{"compound": "InGaS3", "space_group": "Cmc21", "system": "(010) surface, ending in S over S and Ga, from the bulk band edges", "method": "r2SCAN+rVV10", "electron affinity [eV]": 4.72}
{"compound": "PbZrO3", "space_group": "Pbam", "system": "(001) surface, ending in Pb2O2 over O, from the bulk band edges", "method": "HSE06", "electron affinity [eV]": 1.67}
{"compound": "C7H5LaO7S", "space_group": "P-1", "system": "(1-10) surface, ending in 2 H (out of 3 H) over H (out of 3 H) and CHO2, from the bulk band edges", "method": "HSE06", "electron affinity [eV]": 2.26}
{"compound": "sphene (CaTiSiO5)", "space_group": "C2/c, no. 15", "system": "(100) slab, top layer O, then O and CaTiSiO, from the bulk band edges", "method": "HSE06", "electron affinity [eV]": 3.47}
{"compound": "tetragonal RbNa2NiO2", "space_group": "I4/mmm, no. 139", "system": "(101) slab, top layer half a layer of Rb, then Na, from the bulk band edges", "method": "HSE06", "remark": "The ionisation energy lies outside the usual range, so it may be wrong", "electron affinity [eV]": -0.97}
{"compound": "trigonal LaAgZnAs2", "space_group": "P3m1, no. 156", "system": "(10-12) slab, top layer As, then Zn, from the bulk band edges", "method": "HSE06", "electron affinity [eV]": 3.54}
{"compound": "LiSrN", "space_group": "P42/mmc", "system": "(101) surface, ending in half a plane of Li over Sr, from the bulk band edges", "method": "r²SCAN", "electron affinity [eV]": 1.32}
{"compound": "cubic Ba2MgSeO6", "space_group": "Fm-3m, no. 225", "system": "(210) slab, top layer half a layer of Ba2O2, then O, from the bulk band edges", "method": "HSE06", "electron affinity [eV]": 2.96}